Compound	System	Method	Remark	Mean reaction energy, ΔE_rxn, per molecule [eV]	ΔE_rxn for re-adsorbing the most weakly bound molecule [eV]
amorphous Si3N4 with 4.3 NH2 and 4.3 NH per nm²	full inhibitor layer of methanethiol (bound by MeSH + NH2* → CH3S* + NH3), 1.16 nm² cell, 3.4 molecules per nm²	rev-vdW-DF2//r²SCAN+rVV10	r2SCAN+rVV10 missed its lab check on layers' densities and losses; one patch of a glass that a learned potential made; the slab has a lower form; this layer may not form	-0.14	-0.02
clean (111) facet of Cu	full inhibitor layer of 1,2,4-triazole (bound by triazole → C2H2N3* + ½ H2), 5.4 molecules per nm² in a 1.48 nm² surface cell	r²SCAN+rVV10	this method missed its lab check on layers' densities and losses	-0.93	-0.59
hydroxylated monoclinic ZrO2(-111) with 4.5 bridging OH nm⁻²	full inhibitor layer of butanethiol (bound by BuSH + OH* → C4H9S* + H2O), 3.0 molecules per nm² in a 1.33 nm² surface cell	rev-vdW-DF2//r²SCAN+rVV10	r2SCAN+rVV10 missed its lab check on layers' densities and losses	-0.23	-0.05
amorphous RuO2 film on Ru(0001) bearing 3.8 OH/nm² (model of the native oxide on Ru)	full inhibitor layer of bis(dimethylamino)dimethylsilane (bound by SiMe2(NMe2)2 + H* → SiC4H12N* + C2H7N), 1.9 molecules per nm² in a 1.57 nm² surface cell	rev-vdW-DF2//r²SCAN+rVV10	r2SCAN+rVV10 missed its lab check on layers' densities and losses; its electronic state is in doubt; one patch of a glass that a learned potential made	-1.04	-0.98
clean (110) facet of W	full inhibitor layer of p-toluidine (bound by toluidine → C7H8N* + ½ H2), 2.0 molecules per nm² in a 1.48 nm² surface cell	optB88-vdW//r²SCAN+rVV10	r2SCAN+rVV10 missed its lab check on layers' densities and losses	-2.27	-1.46
amorphous TiO2 with 4.1 OH per nm²	full inhibitor layer of butanethiol (bound by BuSH + OH* → C4H9S* + H2O), 1.46 nm² cell, 2.7 molecules per nm²	r²SCAN+rVV10	this method missed its lab check on layers' densities and losses; one patch of a glass that a learned potential made; the full layer is unfavourable at 200 °C and 100 Pa	0.05	0.18
a-Al2O3 slab with 7.2 surface OH per nm²	full inhibitor layer of butyl(dimethylamino)dimethylsilane (bound by SiMe2(nBu)(NMe2) + H* → SiC6H15* + C2H7N), 2.7 molecules per nm² in a 1.11 nm² surface cell	ωB97M-V//r²SCAN+rVV10	r2SCAN+rVV10 missed its lab check on layers' densities and losses; one patch of a glass that a learned potential made; the slab has a lower form	-1.28	-1.33
amorphous SiO2 with 4.1 OH per nm²	full inhibitor layer of CF3COOH (bound by CF3COOH + OH* → C2O2F3* + H2O), 1.45 nm² cell, 3.4 molecules per nm²	ωB97M-V//r²SCAN+rVV10	r2SCAN+rVV10 missed its lab check on layers' densities and losses; one patch of a glass that a learned potential made; the slab has a lower form	0.07	0.21
amorphous HfO2 with 6.7 OH per nm²	full inhibitor layer of pivalic acid (bound by tBuCOOH + OH* → C5H9O2* + H2O), 1.19 nm² cell, 3.3 molecules per nm²	ωB97M-V//r²SCAN+rVV10	r2SCAN+rVV10 missed its lab check on layers' densities and losses; one patch of a glass that a learned potential made	-0.86	-0.80
amorphous MoO3 with 4.1 OH/nm² (model of the native oxide on Mo)	full inhibitor layer of butanethiol (bound by BuSH + OH* → C4H9S* + H2O), 4.1 molecules per nm² in a 1.46 nm² surface cell	optB88-vdW//r²SCAN+rVV10	r2SCAN+rVV10 missed its lab check on layers' densities and losses; one patch of a glass that a learned potential made; the full layer is unfavourable at 200 °C and 100 Pa; this layer may not form	-0.27	0.07
amorphous Ta2O5 with 4.7 OH per nm²	full inhibitor layer of aniline (bound by aniline + OH* → C6H6N* + H2O), 1.27 nm² cell, 3.9 molecules per nm²	HSE06-D3(BJ)//r²SCAN+rVV10	r2SCAN+rVV10 missed its lab check on layers' densities and losses; one patch of a glass that a learned potential made; the full layer is unfavourable at 200 °C and 100 Pa; the slab has a lower form	-0.04	0.19
bare Co(0001)	full inhibitor layer of acetic acid (bound by AcOH → C2H3O2* + ½ H2), 1.47 nm² cell, 6.8 molecules per nm²	r²SCAN+rVV10	this method missed its lab check on layers' densities and losses	-1.17	-0.96